Simulation summary

Compound; Symmetry; Case; Method; Result
SnGeSi2O8; Imm2, No. 44; [010] axis strained by +1.5%, remaining dimensions unchanged; r2SCAN; "mean nearest-neighbour (NN) spacing 1.804 Å; shortest bond length from Ge to its first coordination sphere 1.879 Å; longest Ge–neighbour distance in the first coordination sphere 1.931 Å"
Al2SeS; R3m, No. 160; fixed Ga2SeS cell; PBE+D3(BJ); "mean nearest-neighbour (NN) spacing 2.398 Å; average nearest-neighbor distance at the 4-coordinate Al site 2.439 Å"